Simulation summary

Compound  Symmetry  System  Functional  Remark  Result
L12 Fe3Ga  -  Si at the Fe position (SiFe), 1 out of 24  DFT (PBEsol)  -  average bond length at the dopant site (12 nearest neighbors) 2.539 Å; relative change in volume per atom -0.414 %
KTcCl3  No. 9  neutral Cl self-interstitial (Cl_i), 40-site supercell  hybrid DFT (HSE06)  -  calculated highest occupied to lowest unoccupied eigenvalue gap 1.256 eV; total spin moment ms of the cell 1 μB; maximum site-projected spin moment 0.906 μB
Ag4Si  P-421c  (110) surface, 7.7 Å film  hybrid DFT (HSE06)  doubtful  electronic density of states near the Fermi level (within about 0.2 eV) 0.194 states/eV per atom
Sr2AlO4(100)  No. 139  9.4 Å thick film  DFT (r2SCAN)  -  electronic density of states near the Fermi level (within about 0.2 eV) 0.909 states/eV per atom
Ga3NAs2  C2221  neutral As vacancy (site 2 of 2), 24-atom cell, from the pure elements  hybrid DFT (HSE06)  doubtful: it includes the strain energy of another functional's geometry  E_f 2.8 eV
GeSi3C  No. 166  -  GFN1-xTB (tight binding)  -  electronic density of states near the Fermi level (within about 0.4 eV) 0.095 states/eV per atom
Co4Cu3  No. 166  -  MEAM (force field)  -  B0 184 GPa
MnCo3  No. 187  -  DFT (PBEsol)  doubtful  unit-cell edge length a 2.449 Å; unit-cell edge length c 7.821 Å; D_calc 9.470 g/cc; mean nearest-neighbour (NN) spacing 2.403 Å; separation of the closest pair of atoms 2.393 Å